compound	symmetry	case	functional	wire-grid PER at 365 nm [dB]	WGP transmittance at 365 nm [%]
Y2CH	R-3m, #166	-	Meep, on r2SCAN	21.3	66
YPt2Al2	P4/nmm	-	Meep, on r2SCAN	18.6	65
HfMnSi	Pnma, #62	-	Meep, on r2SCAN	27.7	65
BaBi2O4	C2/m	-	Meep, on r2SCAN+rVV10 with the gap of HSE06	0.2	96
Mn2ZnC	P63/mmc	-	Meep, on r2SCAN	25.4	65
L21 Cu2ZrAl	-	gap: HSE06, wavelength: 365, period: 100, width: 30, height: 150	Meep, on PBEsol	37.7	63
CaPb2RuO6	P2_1/c, #14	gap: HSE06, wavelength: 365, period: 100, width: 30, height: 150	Meep, on r2SCAN	8.8	73
CsBaBi2	P4/mmm, #123	-	Meep, on r2SCAN	20.2	68